First-principles data

a mean-field microkinetic model on RPBE//rev-vdW-DF2 (worse than guessing on published processes) predicts that the Ir(Me-amd)(CO)$_{2}$/B$_{2}$H$_{6}$ process for thermal Ir ALD on Ir(111) (doses: 10 Pa for 2 s then 100 Pa for 10 s, with 5 s purges, Me-amd: N,N'-dimethylacetamidinate) (remark: this model missed its lab check; the model has no sink for the precursor's carbon, so any that stays limits growth; saturation is unsure, as dense layers rebuild the surface; unlimited, CVD-like growth from an endless supply of gas, with solid B favoured) has a net Ir growth per cycle (300 °C) of 0.20 atoms/nm².